Calculated properties

r²SCAN run on orthorhombic Mn₃Co₂PtGe₆ (manganese cobalt platinum germanide) in Cmmm, #65 finished: net magnetic moment = 0.49 μB/atom
LDA run on orthorhombic Mo₂S₃Te in Imm2, #44, +0.8% uniaxial strain parallel to [100] finished: mean electron effective mass = 0.61 m_e
WC run on orthorhombic Ba₂ZrTiO₆ (barium zirconium titanium oxide) in Pmm2, #25 finished: mean electron effective mass = 0.70 m_e
LDA run on orthorhombic CdSb (cadmium antimonide) in Pbca, #61 finished: longest distance from Cd to its first shell of neighbours = 3.038 Å